Simulation summary

Calculations on monoclinic CsK₂Np₃S₈ [No. 7] with r²SCAN+rVV10 yield a Vzz(Cs) of -11.8 ×10²¹ V/m², an EFG asymmetry (Cs) of 0.11, a Cs quadrupolar coupling constant CQ (absolute value) of 0.979 MHz and a frequency of the uppermost Cs NQR line of 0.209 MHz.

With r2SCAN meta-GGA, we obtain for monoclinic Mg₈PdZn₂ [No. 12] a hyperbolic window width of 0.00 eV and an average interband ε₂ between 800 and 2500 nm of 50.

Calculations on tetragonal Ni₉Sn₂Ge [No. 123] with r2SCAN meta-GGA yield a mean atomic volume of 12.0 Å^3/atom.

Calculations on Sc2MgSn2 [Cmc21] with HSE06 hybrid DFT yield a calculated band-gap energy of 0.00 eV.

Calculations on trigonal SrCaMg₂Si₂ [No. 164] with r2SCAN meta-GGA yield a small-sphere absorption in water over the 400–700 nm range of 13 μm²/μm³ and a small-sphere absorption in water over the 700–1350 nm range of 1.4 μm²/μm³.

With r2SCAN meta-GGA, we obtain for Sc2ZnGa5 [Pbam] a mean Bader charge on scandium atoms of 1.40 e, a mean Bader charge on zinc atoms of -0.27 e and a mean Bader charge on gallium atoms of -0.51 e.

Calculations on tetragonal Ta₄NbMn₅ [No. 123] with r2SCAN meta-GGA yield a real part of the dielectric constant at a wavelength of 633 nm of 22 and an imaginary part of the dielectric function at 633 nm of 37.

Calculations on orthorhombic K₂YNb₅O₁₅ [No. 65] with r2SCAN meta-GGA yield a shear modulus of 89.5 GPa, a Young's modulus of elasticity of 230 GPa, a Poisson ratio of 0.28, a calculated density of 4.69 g/cm^3, a bulk modulus of 177 GPa and an elastic anisotropy (universal index) of 0.65.

Calculations on BaPt5Sn2 [Immm] with r2SCAN meta-GGA yield a mean atomic volume of 20.5 Å^3/atom.

Calculations on monoclinic Ba₃CaP₂Cl₂ [No. 8] with HSE06 hybrid DFT yield a calculated minimum direct band gap of 1.95 eV and a calculated fundamental gap including spin–orbit effects of 1.90 eV.

With r2SCAN meta-GGA, we obtain for tetragonal Y₂RhPd [No. 123] a shear modulus of 35.3 GPa, a Young's modulus of elasticity of 95.5 GPa, a Poisson ratio of 0.35, a calculated density of 7.78 g/cm^3, a bulk modulus of 106 GPa and an elastic anisotropy (universal index) of 0.02.

With r2SCAN meta-GGA, we obtain for tetragonal TaRu₂Zn [No. 123] a shear modulus of 106 GPa, a Young's modulus of elasticity of 276 GPa, a Poisson ratio of 0.31, a calculated density of 12.8 g/cm^3, a bulk modulus of 240 GPa and an elastic anisotropy (universal index) of 0.11.

With r2SCAN meta-GGA, we obtain for monoclinic Ti₄CN₃ [No. 13] a Ti 3d partial density of states at the Fermi level per eV per Ti atom of 0.54, a C 2p partial density of states at the Fermi level per eV per C atom of 0.078 and a N 2p partial density of states at the Fermi level per eV per N atom of 0.096.

Calculations on ScWF6 [R-3] with r²SCAN+U shifted to the HSE06 gap yield a direct absorption edge (α = 1 μm⁻¹) of 3.80 eV, a calculated absorption onset energy minus bandgap of 0.00 eV, a direct absorption edge (α = 10 μm⁻¹) of 3.88 eV, a coefficient of direct absorption for 589 nm light of 0.00 per μm and an ideal PCE at 0.5 μm absorber thickness (direct transitions only) of 0.3 %.

Calculations on triclinic ZnAs [No. 2] with r2SCAN meta-GGA (remark: metallic, and in good metals electrons carry most of the heat) yield a K/μ of 1.92, a longitudinal sound velocity of 4.20 km s⁻¹, a transverse acoustic velocity of 2.33 km s⁻¹, a vm of 2.59 km s⁻¹, a Debye characteristic temperature of 281 K and a minimal lattice thermal conductivity (k_min) of 0.65 W/(m·K).

With r2SCAN meta-GGA, we obtain for ScCo3B2 [P6/mmm] a Sc 3d PDOS per atom integrated over occupied states of 1.9, an occupied Sc 3d band center relative to the Fermi level of -2.32 eV, a Co 3d PDOS per atom integrated over occupied states of 7.8, an occupied Co 3d band center relative to the Fermi level of -2.28 eV, a B 2p PDOS per atom integrated over occupied states of 2.7 and an occupied B 2p band center relative to the Fermi level of -4.22 eV.

With r²SCAN+U, we obtain for orthorhombic ScMoO₄ [No. 60] a mean Bader charge on scandium atoms of 2.15 e, a mean Bader charge on molybdenum atoms of 2.69 e and a mean Bader charge on oxygen atoms of -1.21 e.

Calculations on monoclinic Rb₃NaCe₂Te₆ [No. 12] with r²SCAN+rVV10 yield a Rb 4p PDOS per atom integrated over occupied states of 6.0, a rubidium 4p band centre (filled states only, valence band top at zero) of -10.65 eV, a Ce 5d PDOS per atom integrated over occupied states of 2.1, a Ce 4f PDOS per atom integrated over occupied states of 1.1, a cerium 4f band centre (filled states only, valence band top at zero) of -0.34 eV and a Te 5s PDOS per atom integrated over occupied states of 1.7.

Calculations on SrCa6 [R-3] with r2SCAN meta-GGA yield a logarithmic volume derivative of the magnetic moment of -4.86 and a bulk modulus of 15.8 GPa.

With r2SCAN meta-GGA, we obtain for monoclinic Sc₆Si₂AsSe₃ [No. 12] an ε2 at 3 eV excluding the intraband (Drude) term of 10 and an ε2 at 5 eV excluding the intraband (Drude) term of 8.2.

Calculations on tetragonal LiCaNb₂O₆F [No. 119] with r2SCAN meta-GGA yield a calculated minimum direct band gap of 3.14 eV.

Calculations on cubic Ti₃Sn [No. 221] with r2SCAN meta-GGA yield an ε2 at 0.5 eV excluding the intraband (Drude) term of 44, an ε2 at 0.75 eV excluding the intraband (Drude) term of 42, an ε2 at 1 eV excluding the intraband (Drude) term of 42, an ε2 at 1.25 eV excluding the intraband (Drude) term of 29, an ε2 at 1.5 eV excluding the intraband (Drude) term of 20 and an ε2 at 2 eV excluding the intraband (Drude) term of 20.

Calculations on orthorhombic K₃PtHS₂O₆Cl₂ [No. 36] with r2SCAN meta-GGA yield a S 3p PDOS per atom integrated over occupied states of 1.9, a sulfur 3p band centre (filled states only, valence band top at zero) of -6.59 eV, a Cl 3p PDOS per atom integrated over occupied states of 5.6, a chlorine 3p band centre (filled states only, valence band top at zero) of -1.95 eV, an O 2p PDOS per atom integrated over occupied states of 4.9 and an oxygen 2p band centre (filled states only, valence band top at zero) of -3.06 eV.

With r2SCAN meta-GGA, we obtain for GeS [P212121] a band gap pressure coefficient of -69.2 meV/GPa, a calculated volume deformation potential of the band gap aV of 1.48 eV, a calculated volume deformation potential of the minimum direct band gap of 1.87 eV and a bulk modulus of 21.4 GPa. Experimentally, GeS (alpha-SnS type, Pnma) has a bulk modulus of 40.7 GPa.

Calculations on orthorhombic NbVW₁₄ [No. 65] with r2SCAN meta-GGA yield an ε2 at 0.5 eV excluding the intraband (Drude) term of 22, an ε2 at 0.75 eV excluding the intraband (Drude) term of 23, an ε2 at 1 eV excluding the intraband (Drude) term of 29, an ε2 at 1.25 eV excluding the intraband (Drude) term of 31, an ε2 at 1.5 eV excluding the intraband (Drude) term of 30 and an ε2 at 2 eV excluding the intraband (Drude) term of 25.

Calculations on triclinic LiNp₅S₈ [No. 1] with r2SCAN meta-GGA yield an electron effective mass m* of 3.60 m_0.

Calculations on monoclinic Ba₂ThTiS₆ [No. 12] with HSE06 hybrid DFT yield a calculated band-gap energy of 1.70 eV.

With r2SCAN meta-GGA, we obtain for hexagonal ZrRhAu [No. 194] a Drude plasma frequency of 3.98 eV, a Fermi velocity vF (rms) of 4.01 ×10⁵ m/s, a ρλ of 14.0 ×10⁻¹⁶ Ω m², a minimum plasma energy ħω_p of 3.87 eV, a ħω_p (max) of 4.19 eV and a best-axis ρλ of 11.5 ×10⁻¹⁶ Ω m².

Calculations on triclinic CrTi₃Sb₂(PO₄)₆ [No. 1] with r²SCAN+U yield an elastic stiffness constant C45 of -4.1 GPa, an elastic stiffness constant C46 of -2.3 GPa and an elastic stiffness constant C56 of -7.3 GPa.

With r2SCAN meta-GGA, we obtain for monoclinic AgZn₂GaSe₄ [No. 6] an elastic stiffness constant C46 of 0.4 GPa.

Calculations on tetragonal ScPtAu₂ [No. 139] with r2SCAN meta-GGA yield a Drude plasma frequency of 4.82 eV, a Fermi velocity vF (rms) of 6.06 ×10⁵ m/s, a ρλ of 14.5 ×10⁻¹⁶ Ω m², a minimum plasma energy ħω_p of 4.66 eV, a ħω_p (max) of 4.90 eV and a best-axis ρλ of 13.9 ×10⁻¹⁶ Ω m².

Calculations on RbGe2VCl8 [P-1] with r²SCAN+U+rVV10 shifted to the HSE06 gap yield a long-wavelength refractive index of 1.95, an electronic contribution to the dielectric constant of 3.79, a RI at 589 nm of 2.03, a long-wavelength Δn of 0.097, an optical birefringence at 589 nm of 0.165 and a direct absorption edge (α = 1 μm⁻¹) of 2.60 eV.